Calculated properties

* IrCu₂Zn₅ (I4/mmm): r²SCAN (remark: metallic, and in good metals electrons carry most of the heat) B/G 2.73, speed of sound (longitudinal) 4.66 km/s, shear-wave speed cs 2.31 km/s, average sound velocity 2.59 km/s, TD 328 K, minimum phonon thermal conductivity 0.93 W m-1 K-1
* VCrC (Fdd2): r²SCAN (remark: metallic, and in good metals electrons carry most of the heat) B/G 1.37, speed of sound (longitudinal) 7.74 km/s, shear-wave speed cs 4.71 km/s, average sound velocity 5.20 km/s, TD 710 K, minimum phonon thermal conductivity 2.0 W m-1 K-1
* Ca₃Ni₈Ga (R3m): r²SCAN (remark: metallic, and in good metals electrons carry most of the heat) B/G 2.81, speed of sound (longitudinal) 5.08 km/s, shear-wave speed cs 2.50 km/s, average sound velocity 2.80 km/s, TD 345 K, minimum phonon thermal conductivity 0.96 W m-1 K-1
* CaBi2SnO6 (R3): r²SCAN B/G 3.24, speed of sound (longitudinal) 3.82 km/s, shear-wave speed cs 1.79 km/s, average sound velocity 2.01 km/s, TD 244 K, minimum phonon thermal conductivity 0.68 W m-1 K-1
* Ca₂Mg₂As₂O (I4/mmm): r²SCAN B/G 1.30, speed of sound (longitudinal) 6.25 km/s, shear-wave speed cs 3.85 km/s, average sound velocity 4.25 km/s, TD 474 K, minimum phonon thermal conductivity 1.1 W m-1 K-1
* BiMgO₃ (R3̄): r²SCAN B/G 1.88, speed of sound (longitudinal) 5.71 km/s, shear-wave speed cs 3.19 km/s, average sound velocity 3.55 km/s, TD 444 K, minimum phonon thermal conductivity 1.2 W m-1 K-1
* Mo₂FeCo₃ (P6₃/mmc): r²SCAN (remark: metallic, and in good metals electrons carry most of the heat) B/G 2.28, speed of sound (longitudinal) 6.11 km/s, shear-wave speed cs 3.21 km/s, average sound velocity 3.59 km/s, TD 462 K, minimum phonon thermal conductivity 1.3 W m-1 K-1
* Sc2NiRh3 (R-3m): r²SCAN (remark: metallic, and in good metals electrons carry most of the heat) B/G 2.43, speed of sound (longitudinal) 5.85 km/s, shear-wave speed cs 3.01 km/s, average sound velocity 3.37 km/s, TD 403 K, minimum phonon thermal conductivity 1.1 W m-1 K-1
* WSb₂O₆ (P2₁): r²SCAN B/G 1.51, speed of sound (longitudinal) 3.90 km/s, shear-wave speed cs 2.31 km/s, average sound velocity 2.56 km/s, TD 314 K, minimum phonon thermal conductivity 0.81 W m-1 K-1
* MnPtZn (Imm2): r²SCAN (remark: metallic, and in good metals electrons carry most of the heat) B/G 2.52, speed of sound (longitudinal) 4.38 km/s, shear-wave speed cs 2.23 km/s, average sound velocity 2.50 km/s, TD 306 K, minimum phonon thermal conductivity 0.83 W m-1 K-1
* Ba₃YTi₂O₉ (P3̄m1): r²SCAN (remark: metallic, and in good metals electrons carry most of the heat) B/G 1.83, speed of sound (longitudinal) 6.35 km/s, shear-wave speed cs 3.57 km/s, average sound velocity 3.97 km/s, TD 489 K, minimum phonon thermal conductivity 1.3 W m-1 K-1
* GaSiSe (R3̄m): r²SCAN+rVV10 B/G 1.57, speed of sound (longitudinal) 4.21 km/s, shear-wave speed cs 2.47 km/s, average sound velocity 2.74 km/s, TD 286 K, minimum phonon thermal conductivity 0.63 W m-1 K-1
* MnFeSi₂O₆ (C2/c): r²SCAN+U B/G 1.88, speed of sound (longitudinal) 6.39 km/s, shear-wave speed cs 3.56 km/s, average sound velocity 3.97 km/s, TD 523 K, minimum phonon thermal conductivity 1.5 W m-1 K-1
* Y4NiAl (F-43m): r²SCAN (remark: metallic, and in good metals electrons carry most of the heat) B/G 2.26, speed of sound (longitudinal) 4.48 km/s, shear-wave speed cs 2.36 km/s, average sound velocity 2.64 km/s, TD 268 K, minimum phonon thermal conductivity 0.60 W m-1 K-1
* La₂AgAu₃Al₄ (P4̄m2): r²SCAN (remark: metallic, and in good metals electrons carry most of the heat) B/G 2.40, speed of sound (longitudinal) 4.23 km/s, shear-wave speed cs 2.19 km/s, average sound velocity 2.45 km/s, TD 265 K, minimum phonon thermal conductivity 0.63 W m-1 K-1
* CNGS (Ca₃Ga₃NbSi₂O₁₄): r²SCAN B/G 2.80, speed of sound (longitudinal) 6.29 km/s, shear-wave speed cs 3.09 km/s, average sound velocity 3.48 km/s, TD 448 K, minimum phonon thermal conductivity 1.3 W m-1 K-1
* Bi2TeS2 (R-3m): r²SCAN+rVV10 B/G 1.78, speed of sound (longitudinal) 2.92 km/s, shear-wave speed cs 1.66 km/s, average sound velocity 1.84 km/s, TD 179 K, minimum phonon thermal conductivity 0.37 W m-1 K-1
* IrPdZn6 (Pmm2): r²SCAN (remark: metallic, and in good metals electrons carry most of the heat) B/G 2.98, speed of sound (longitudinal) 4.43 km/s, shear-wave speed cs 2.14 km/s, average sound velocity 2.40 km/s, TD 298 K, minimum phonon thermal conductivity 0.84 W m-1 K-1
* SrB₅O₇F₃ (Cmc2₁): r²SCAN B/G 1.12, speed of sound (longitudinal) 5.42 km/s, shear-wave speed cs 3.46 km/s, average sound velocity 3.80 km/s, TD 510 K, minimum phonon thermal conductivity 1.4 W m-1 K-1
* CoSbSe₃ (Pnma): r²SCAN+rVV10 B/G 1.60, speed of sound (longitudinal) 3.76 km/s, shear-wave speed cs 2.19 km/s, average sound velocity 2.43 km/s, TD 261 K, minimum phonon thermal conductivity 0.59 W m-1 K-1
* VCrB₃ (Cmcm): r²SCAN (remark: metallic, and in good metals electrons carry most of the heat) B/G 1.08, speed of sound (longitudinal) 10.2 km/s, shear-wave speed cs 6.56 km/s, average sound velocity 7.20 km/s, TD 1071 K, minimum phonon thermal conductivity 3.2 W m-1 K-1
* Ca₂Sb₂S₅ (P2₁/c): r²SCAN+rVV10 B/G 1.78, speed of sound (longitudinal) 4.34 km/s, shear-wave speed cs 2.46 km/s, average sound velocity 2.74 km/s, TD 278 K, minimum phonon thermal conductivity 0.60 W m-1 K-1
* LaMgCrSnO₆ (Pc): r²SCAN+U B/G 2.05, speed of sound (longitudinal) 6.95 km/s, shear-wave speed cs 3.78 km/s, average sound velocity 4.22 km/s, TD 554 K, minimum phonon thermal conductivity 1.6 W m-1 K-1
* CaPt₃Si₂ (C2/m): r²SCAN (remark: metallic, and in good metals electrons carry most of the heat) B/G 2.78, speed of sound (longitudinal) 4.40 km/s, shear-wave speed cs 2.17 km/s, average sound velocity 2.44 km/s, TD 280 K, minimum phonon thermal conductivity 0.73 W m-1 K-1
* AgMn(SeO₄)₂ (P1̄): r²SCAN B/G 1.79, speed of sound (longitudinal) 3.71 km/s, shear-wave speed cs 2.10 km/s, average sound velocity 2.34 km/s, TD 297 K, minimum phonon thermal conductivity 0.80 W m-1 K-1
* AgNiF₃ (Pnma): r²SCAN+U B/G 3.96, speed of sound (longitudinal) 4.75 km/s, shear-wave speed cs 2.06 km/s, average sound velocity 2.33 km/s, TD 302 K, minimum phonon thermal conductivity 0.93 W m-1 K-1
* rock-salt KF: r²SCAN B/G 1.95, speed of sound (longitudinal) 4.82 km/s, shear-wave speed cs 2.66 km/s, average sound velocity 2.96 km/s, TD 332 K, minimum phonon thermal conductivity 0.80 W m-1 K-1 [experimental value: longitudinal speed of sound = 4.63 km/s (rock salt, 300 K, Hill average of single-crystal constants, ultrasonic pulse), transverse speed of sound = 2.549 km/s (rock salt, 300 K, Hill average of single-crystal constants, ultrasonic pulse), Debye temperature = 336 K (cubic)]
* CsAg2BiS3 (P21/c): r²SCAN+rVV10 B/G 3.36, speed of sound (longitudinal) 2.78 km/s, shear-wave speed cs 1.28 km/s, average sound velocity 1.45 km/s, TD 145 K, minimum phonon thermal conductivity 0.34 W m-1 K-1
* V₂SiO₇ (P6₃/m): r²SCAN B/G 1.08, speed of sound (longitudinal) 5.80 km/s, shear-wave speed cs 3.73 km/s, average sound velocity 4.10 km/s, TD 498 K, minimum phonon thermal conductivity 1.2 W m-1 K-1
* Ag₂Au₄In₃ (C2/m): r²SCAN (remark: metallic, and in good metals electrons carry most of the heat) B/G 4.84, speed of sound (longitudinal) 3.03 km/s, shear-wave speed cs 1.22 km/s, average sound velocity 1.38 km/s, TD 151 K, minimum phonon thermal conductivity 0.41 W m-1 K-1
* Sc6GeS4 (Cmcm): r²SCAN (remark: metallic, and in good metals electrons carry most of the heat) B/G 2.00, speed of sound (longitudinal) 6.54 km/s, shear-wave speed cs 3.58 km/s, average sound velocity 3.99 km/s, TD 447 K, minimum phonon thermal conductivity 1.1 W m-1 K-1
* VCrGaN (P3̄m1): r²SCAN (remark: metallic, and in good metals electrons carry most of the heat) B/G 1.40, speed of sound (longitudinal) 6.64 km/s, shear-wave speed cs 4.01 km/s, average sound velocity 4.44 km/s, TD 581 K, minimum phonon thermal conductivity 1.6 W m-1 K-1